abstraction CrO2Cl2(g) + SiCl3(g) → CrO2Cl(g) + SiCl4(g) | ωB97X-D3(BJ) | Hirshfeld charge on the Cr in the first product 0.77 e | Si-Cl distance (new bond in the second product) 2.02 Å | Si-Cl Mayer bond order (new bond in the second product) 1.25 | Hirshfeld charge on the Si in the second product 0.34 e